the gas-phase dissociative electron attachment e⁻ + GeCpCl3 → GeCpCl2 + Cl⁻ was studied in PBE0-D3(BJ)//ωB97X-D3(BJ) (remark: not checked against measurements), where its thermodynamic threshold (T = 0 K) equals 0.34 eV.

Within harmonic transition-state theory on optB88-vdW//rev-vdW-DF2, c-C5H5(a) + O(a) → c-[CCHCHCHCH](a) + OH(a) on Ni(111) (remark: the same calculation in rev-vdW-DF2 missed its lab check on barriers) is found to have a log₁₀(k1/s⁻¹), forward step, per site with θ = 1 for each adsorbed reactant, T = 200 °C of -2.4, a log₁₀(k1/s⁻¹), forward step, per site with θ = 1 for each adsorbed reactant, T = 300 °C of 0.3, a log₁₀(k1/s⁻¹), forward step, per site with θ = 1 for each adsorbed reactant, T = 400 °C of 2.2 and a log10 of the reverse reaction rate per site in s⁻¹ at unit coverages and 300 °C of 7.8.

The I2 stacking fault on (0001) in Os (osmium) (P63/mmc) (stretched by 3% perpendicular to the plane, with the work term for that constant stress included) was studied in LDA on r2SCAN geometries (remark: not checked against measurements), where its planar fault energy equals 601 mJ/m².

Within rev-vdW-DF2, C (P63/mmc) (graphitic structure, in tension along [0001], other stresses relaxed) is found to have a tensile Cauchy stress σ at a strain of 1% of 0.37 GPa, a tensile Cauchy stress σ at a strain of 2.5% of 0.82 GPa, a tensile Cauchy stress σ at a strain of 5% of 1.40 GPa, a tensile Cauchy stress σ at a strain of 7.5% of 1.79 GPa, a tensile Cauchy stress σ at a strain of 10% of 2.03 GPa and a tensile Cauchy stress σ at a strain of 12.5% of 2.16 GPa.

Within DFT (r2SCAN), an O atom (bonded to 3 In and 1 Ga; 2.61 Å from the defect) at an O vacancy holding two H (charge +2; as one H on metal and a hydroxyl; the missing O was bonded to 4 In; nearest metals In at 2.1 Å, In at 2.3 Å, In at 2.6 Å, In at 2.6 Å and In at 3.3 Å) in amorphous mixed oxide of indium, gallium and zinc in the atomic proportions 4:2:3 (remark: not checked against measurements; a learned potential made the glass; without the cell's charged background, about 0.2 eV higher per unit of positive charge; with the core hole its sign may differ) is found to have an initial-state O 1s core-level shift (CLS) from the mean O binding energy in the defect-free film of -0.01 eV and an O 1s BE shift (initial state only, same atom, defective minus pristine) of 0.38 eV.

Interstitial O in bixbyite In2O3 (Ia-3) (charge +1, spin 1/2, about C1 symmetry, nucleus: In with 6 O at 2.13 to 2.25 Å, 4.85 Å from the atom with the most spin) was studied in r2SCAN on HSE06 geometries, where its CQ(¹¹⁵In) equals -72.4 MHz and its site spin magnetisation (Voronoi-cell integration) equals 0.000 electrons.

TDMAH adsorbed on clean Ti(0001) (molecular adsorption, coverage 0.84 nm⁻²) was studied in r2SCAN+rVV10 (remark: may include a change of the slab's magnetic state; the slab's magnetism is unchecked; the slab's magnetism is probably much exaggerated; at best metastable, as a reacted form is lower in r2SCAN+rVV10), where its ΔΦ_ads equals -1.10 eV and its adsorbate magnetic moment, Hirshfeld spin analysis, magnitude equals 0.70 μB.

the polar Pca2₁ phase of Hf0.5Zr0.5O2 with 18.8 cat.% Ce (stress-free, one Hf13Zr13Ce6O64 SQS, homogeneous ferroelectric reversal, oxygen shifting across the cation planes via the Pbcm phase) was studied in DFT (LDA) (remark: not checked against measurements), where its ferroelectric switching barrier equals 137.1 meV per formula unit, its energy difference between the reversed and initial states at fixed dopant positions equals 2.7 meV per formula unit and its half the switched polarization along c equals 75.5 μC cm⁻².

The reaction HfCl4 → HfCl3* + Cl* at a full inhibitor layer of benzotriazole (bound by benzotriazole → C6H4N3* + ½ H2; 4.7 per nm²) on clean Cu(111) (in-plane cell area 1.48 nm², pressure of the gas 10 Pa) was studied in transition-state theory on optB88-vdW//r2SCAN+rVV10 (remark: not checked against measurements; from a constrained structure, not a true saddle; with estimated vibrations), where its Arrhenius Ea of the reaction from the adsorbed state at 250 °C equals 2.61 eV, its log10(k/s⁻¹) from the adsorbed state at 250 °C equals -12.4, its base-10 logarithm of the reverse rate coefficient in s⁻¹ at 250 °C equals 12.3 and its log10 of the gross forward rate per site in s⁻¹ at 250 °C, not corrected for the reverse reaction equals -21.6.

An O atom (bonded to 4 In; 3.81 Å from the defect) at an O vacancy holding one H (charge +1; as H on metal; the missing O was bonded to 2 In and 2 Ga; nearest metals Ga at 2.1 Å, In at 2.2 Å, In at 2.2 Å, Ga at 2.4 Å and In at 3.5 Å) in amorphous In-Ga-Zn oxide (In:Ga:Zn = 3:2:1) was studied in DFT (r2SCAN) (remark: such values missed their lab check; a learned potential made the glass; the sign means little, as η is near 1), where its ¹⁷O NMR quadrupolar coupling parameter C_Q equals -1.95 MHz and its ηQ equals 0.93.

a pair of neutral H and Sr atoms in vacuum (zero of energy at infinitely separated atoms, lowest electronic state obtained) was studied in scalar-relativistic PBE0 (remark: not checked against measurements), where its E_int at R = 1.2 Å equals 4.926 eV, its E_int at R = 1.3 Å equals 2.886 eV, its E_int at R = 1.4 Å equals 1.391 eV, its E_int at R = 1.5 Å equals 0.298 eV and its E_int at R = 1.6 Å equals -0.490 eV.

Within PBEsol (partly with r2SCAN force constants) + T-matrix and Boltzmann transport, As_Al in AlN (aluminum nitride) (defect charge -2, As in a relaxed off-site position, scattering by free carriers excluded, 1e20 defects per cm³) (remark: the same calculation in r2SCAN missed its lab check on dopants that give free carriers; the defect's scattering is probably a little low; from a small supercell, whose images affect the defect strongly) is found to have a lattice thermal conductivity perpendicular to the c axis at 300 K of 80.8 W/mK and a κL ∥ c at 300 K of 85.3 W/mK.